{"formula": "HfZrO4", "sg": "Pc", "case": "C on O's site next to Ga on Hf's site, polar orthorhombic phase, Hf and Zr in alternate (001) planes, charge 0, spin 1/2, on the O site with 2 Hf and 1 Zr at a mean 2.11 Å, about C1 symmetry, nucleus: Zr with 7 O at 2.08 to 2.24 Å, 3.1 Å from the atom with the most spin", "xc": "HSE06", "remark": "this charge is never the stable one", "⁹¹Zr quadrupole coupling constant CQ [MHz]": -34.5, "nuclear quadrupole coupling asymmetry η": 0.76, "net spin within the atom's Voronoi cell [electrons]": 0.010, "s-orbital spin population in the atom's PAW sphere [electrons]": 0.002, "l = 1 component of the spin population in the atom's PAW sphere [electrons]": 0.001, "integrated d spin density inside the atomic PAW sphere [electrons]": 0.007}
{"formula": "monoclinic ZrO₂", "sg": "P2₁/c", "case": "Ru-for-Zr substitution, charge -1, spin 1/2, about C1 symmetry, nucleus: Zr with 7 O at 2.05 to 2.29 Å, 3.33 Å from the atom with the most spin", "xc": "r2SCAN on HSE06 geometries", "remark": "not checked against measurements", "⁹¹Zr quadrupole coupling constant CQ [MHz]": -26.2}
{"formula": "AlN", "case": "complex of a C-for-N substitution and a Zr-for-Al substitution, charge -1, spin 1/2, about Cs symmetry, nucleus: Zr with 4 N at 2.09 to 2.78 Å and 1 C at 2.14 Å, part of the defect and with the most spin", "xc": "DD-PBE0 on HSE06 geometries", "remark": "not checked against measurements", "⁹¹Zr quadrupole coupling constant CQ [MHz]": -21.9}
{"formula": "A-type La₂O₃", "case": "complex of a Zr-for-La substitution and an O vacancy, charge +2, spin 1/2, on the O site with 4 La at a mean 2.39 Å, about C3v symmetry, nucleus: Zr with 6 O at 2.14 to 2.18 Å, part of the defect, 4.04 Å from the atom with the most spin", "xc": "r2SCAN on HSE06 geometries", "remark": "not checked against measurements", "⁹¹Zr quadrupole coupling constant CQ [MHz]": -36.2}
{"formula": "zircon-type ZrSiO₄", "case": "O vacancy, charge +1, spin 1/2, about Cs symmetry, nucleus: Zr with 7 O at 2.08 to 2.23 Å, 3.13 Å from the atom with the most spin", "xc": "DD-PBE0 on HSE06 geometries", "remark": "this charge is never the stable one", "⁹¹Zr quadrupole coupling constant CQ [MHz]": -40.8, "net spin within the atom's Voronoi cell [electrons]": 0.046}
{"formula": "GaAs", "case": "Zr-for-Ga substitution, charge 0, spin 1/2, about D2 symmetry, nucleus: Zr with 4 As at 2.61 Å, part of the defect and with the most spin", "xc": "r2SCAN on HSE06 geometries", "remark": "not checked against measurements; another electronic state than HSE06's", "⁹¹Zr quadrupole coupling constant CQ [MHz]": 5.03}
{"formula": "monoclinic HfO2", "sg": "P21/c", "case": "Zr on Hf's site next to interstitial O, charge -1, spin 1/2, about C1 symmetry, nucleus: Zr with 8 O at 2.06 to 2.38 Å, part of the defect, 2.35 Å from the atom with the most spin", "xc": "r2SCAN on HSE06 geometries", "remark": "this charge is never the stable one", "⁹¹Zr quadrupole coupling constant CQ [MHz]": -34.3, "net spin within the atom's Voronoi cell [electrons]": -0.005}
{"formula": "α-quartz SiO2", "sg": "P3221", "case": "C on Si's site next to Zr on Si's site, charge -1, spin 1/2, about C1 symmetry, nucleus: Zr with 5 O at 1.94 to 2.13 Å, part of the defect, 3.04 Å from the atom with the most spin", "xc": "r2SCAN on HSE06 geometries", "remark": "a lower, rearranged state exists", "⁹¹Zr quadrupole coupling constant CQ [MHz]": -53.7, "net spin within the atom's Voronoi cell [electrons]": 0.036}